Computed values

orthorhombic BaPbTi2O6 (space group Pmm2), (100) in-plane biaxial strain of +3% by MACE-MPA-0 (machine-learned potential) → average volume per atom 15 Å³ per atom
Ga2TeSe (space group P-6m2) by PBE+D3(BJ) → average volume per atom 27 Å³ per atom